DFT results

1. Ir2YK3Te6 in C2/m: r2SCAN+rVV10 E_f -0.86 eV/atom
2. Hf5Sc2La3N10 in C2/m, no spin: r²SCAN E_f -1.84 eV/atom
3. Ga2CdCaBaGeO8 in Pc: r²SCAN E_f -2.22 eV/atom
4. V6Hf2Co2TlNa5O24 in C2: r²SCAN E_f -2.52 eV/atom
5. Hf7AsO16 in P1: r²SCAN E_f -3.44 eV/atom
6. SnI2 in P-3m1: HSE06+D3 E_f -0.52 eV/atom [experimental value: SnI2 (C2/m): formation enthalpy = -143.5 kJ/mol (298 K)]
7. Mn3FeCo4Sb2 in I4/mmm: r²SCAN E_f -0.18 eV/atom
8. GaCo3Ta3SiAs in C222: r²SCAN E_f -0.51 eV/atom